{"formula": "La2PdPtSn4", "sg": "Amm2", "xc": "r2SCAN", "ratio of absorption cross-section to particle volume for a small sphere suspended in water at wavelengths of 400 to 700 nm [μm²/μm³]": 16, "ratio of absorption cross-section to particle volume for a small sphere suspended in water at wavelengths of 700 to 1350 nm [μm²/μm³]": 6.7}
{"formula": "SrCaCuAl", "sg": "R3m", "xc": "r2SCAN+rVV10", "ratio of absorption cross-section to particle volume for a small sphere suspended in water at wavelengths of 400 to 700 nm [μm²/μm³]": 57, "ratio of absorption cross-section to particle volume for a small sphere suspended in water at wavelengths of 700 to 1350 nm [μm²/μm³]": 6.9}
{"formula": "BaAg3Ga", "sg": "Fmm2", "xc": "r2SCAN", "ratio of absorption cross-section to particle volume for a small sphere suspended in water at wavelengths of 400 to 700 nm [μm²/μm³]": 27, "ratio of absorption cross-section to particle volume for a small sphere suspended in water at wavelengths of 700 to 1350 nm [μm²/μm³]": 5.0}
{"formula": "Ta2Pd9Te", "sg": "P4/mmm", "xc": "r2SCAN", "ratio of absorption cross-section to particle volume for a small sphere suspended in water at wavelengths of 400 to 700 nm [μm²/μm³]": 9.6, "ratio of absorption cross-section to particle volume for a small sphere suspended in water at wavelengths of 700 to 1350 nm [μm²/μm³]": 2.7}
{"formula": "MgHfIrCu", "sg": "F-43m", "xc": "r2SCAN", "ratio of absorption cross-section to particle volume for a small sphere suspended in water at wavelengths of 400 to 700 nm [μm²/μm³]": 17, "ratio of absorption cross-section to particle volume for a small sphere suspended in water at wavelengths of 700 to 1350 nm [μm²/μm³]": 7.2}
{"formula": "YCoGa3", "sg": "Pm-3m", "xc": "r2SCAN", "ratio of absorption cross-section to particle volume for a small sphere suspended in water at wavelengths of 400 to 700 nm [μm²/μm³]": 10, "ratio of absorption cross-section to particle volume for a small sphere suspended in water at wavelengths of 700 to 1350 nm [μm²/μm³]": 4.4}
{"formula": "TlSr4Al2O9", "sg": "I4/mmm", "xc": "r2SCAN", "ratio of absorption cross-section to particle volume for a small sphere suspended in water at wavelengths of 400 to 700 nm [μm²/μm³]": 3.9, "ratio of absorption cross-section to particle volume for a small sphere suspended in water at wavelengths of 700 to 1350 nm [μm²/μm³]": 5.9}
{"formula": "Y2IrGa3", "sg": "Cm", "xc": "r2SCAN", "ratio of absorption cross-section to particle volume for a small sphere suspended in water at wavelengths of 400 to 700 nm [μm²/μm³]": 16, "ratio of absorption cross-section to particle volume for a small sphere suspended in water at wavelengths of 700 to 1350 nm [μm²/μm³]": 5.3}
{"formula": "HfZnGe2", "sg": "P4/nmm", "xc": "r2SCAN", "ratio of absorption cross-section to particle volume for a small sphere suspended in water at wavelengths of 400 to 700 nm [μm²/μm³]": 10, "ratio of absorption cross-section to particle volume for a small sphere suspended in water at wavelengths of 700 to 1350 nm [μm²/μm³]": 4.1}
{"formula": "RhIrPt2", "sg": "P4mm", "xc": "r2SCAN", "ratio of absorption cross-section to particle volume for a small sphere suspended in water at wavelengths of 400 to 700 nm [μm²/μm³]": 8.0, "ratio of absorption cross-section to particle volume for a small sphere suspended in water at wavelengths of 700 to 1350 nm [μm²/μm³]": 1.5}
{"formula": "CuSb2", "sg": "Pnnm", "xc": "r2SCAN", "ratio of absorption cross-section to particle volume for a small sphere suspended in water at wavelengths of 400 to 700 nm [μm²/μm³]": 12, "ratio of absorption cross-section to particle volume for a small sphere suspended in water at wavelengths of 700 to 1350 nm [μm²/μm³]": 2.9}
{"formula": "Ta3PdAg", "sg": "I4mm", "xc": "r2SCAN", "ratio of absorption cross-section to particle volume for a small sphere suspended in water at wavelengths of 400 to 700 nm [μm²/μm³]": 12, "ratio of absorption cross-section to particle volume for a small sphere suspended in water at wavelengths of 700 to 1350 nm [μm²/μm³]": 4.6}
{"formula": "Ti2Pd3Au", "sg": "P4mm", "xc": "r2SCAN", "ratio of absorption cross-section to particle volume for a small sphere suspended in water at wavelengths of 400 to 700 nm [μm²/μm³]": 8.3, "ratio of absorption cross-section to particle volume for a small sphere suspended in water at wavelengths of 700 to 1350 nm [μm²/μm³]": 4.8}
{"formula": "V4Re", "sg": "R-3m", "xc": "r2SCAN", "ratio of absorption cross-section to particle volume for a small sphere suspended in water at wavelengths of 400 to 700 nm [μm²/μm³]": 10, "ratio of absorption cross-section to particle volume for a small sphere suspended in water at wavelengths of 700 to 1350 nm [μm²/μm³]": 4.5}
{"formula": "Ca3InP", "sg": "C2/m", "xc": "r2SCAN+rVV10", "ratio of absorption cross-section to particle volume for a small sphere suspended in water at wavelengths of 400 to 700 nm [μm²/μm³]": 20, "ratio of absorption cross-section to particle volume for a small sphere suspended in water at wavelengths of 700 to 1350 nm [μm²/μm³]": 6.8}
{"formula": "TaCoNi4", "sg": "F-43m", "xc": "r2SCAN", "ratio of absorption cross-section to particle volume for a small sphere suspended in water at wavelengths of 400 to 700 nm [μm²/μm³]": 13, "ratio of absorption cross-section to particle volume for a small sphere suspended in water at wavelengths of 700 to 1350 nm [μm²/μm³]": 3.5}
{"formula": "Mg2Pt5Si", "sg": "Pbam", "xc": "r2SCAN", "ratio of absorption cross-section to particle volume for a small sphere suspended in water at wavelengths of 400 to 700 nm [μm²/μm³]": 14, "ratio of absorption cross-section to particle volume for a small sphere suspended in water at wavelengths of 700 to 1350 nm [μm²/μm³]": 2.6}
{"formula": "LiSrPdAs2", "sg": "I-4m2", "xc": "r2SCAN", "ratio of absorption cross-section to particle volume for a small sphere suspended in water at wavelengths of 400 to 700 nm [μm²/μm³]": 16, "ratio of absorption cross-section to particle volume for a small sphere suspended in water at wavelengths of 700 to 1350 nm [μm²/μm³]": 12}
{"formula": "Pt2Ag7Au2", "sg": "C2/m", "xc": "r2SCAN", "ratio of absorption cross-section to particle volume for a small sphere suspended in water at wavelengths of 400 to 700 nm [μm²/μm³]": 22, "ratio of absorption cross-section to particle volume for a small sphere suspended in water at wavelengths of 700 to 1350 nm [μm²/μm³]": 4.7}
{"formula": "Y2Pt9Bi", "sg": "P4/mmm", "xc": "r2SCAN", "ratio of absorption cross-section to particle volume for a small sphere suspended in water at wavelengths of 400 to 700 nm [μm²/μm³]": 8.9, "ratio of absorption cross-section to particle volume for a small sphere suspended in water at wavelengths of 700 to 1350 nm [μm²/μm³]": 3.8}
{"formula": "Eu4Ir", "sg": "I41/amd", "xc": "r2SCAN", "ratio of absorption cross-section to particle volume for a small sphere suspended in water at wavelengths of 400 to 700 nm [μm²/μm³]": 25, "ratio of absorption cross-section to particle volume for a small sphere suspended in water at wavelengths of 700 to 1350 nm [μm²/μm³]": 7.4}
{"formula": "Y4Ga5Si2", "sg": "P2/m", "xc": "r2SCAN", "ratio of absorption cross-section to particle volume for a small sphere suspended in water at wavelengths of 400 to 700 nm [μm²/μm³]": 14, "ratio of absorption cross-section to particle volume for a small sphere suspended in water at wavelengths of 700 to 1350 nm [μm²/μm³]": 6.6}
{"formula": "YIr2Al10", "sg": "Cmcm", "xc": "r2SCAN", "ratio of absorption cross-section to particle volume for a small sphere suspended in water at wavelengths of 400 to 700 nm [μm²/μm³]": 10, "ratio of absorption cross-section to particle volume for a small sphere suspended in water at wavelengths of 700 to 1350 nm [μm²/μm³]": 3.8}
{"formula": "Cu3Au4Al", "sg": "I4/mmm", "xc": "r2SCAN", "ratio of absorption cross-section to particle volume for a small sphere suspended in water at wavelengths of 400 to 700 nm [μm²/μm³]": 29, "ratio of absorption cross-section to particle volume for a small sphere suspended in water at wavelengths of 700 to 1350 nm [μm²/μm³]": 0.90}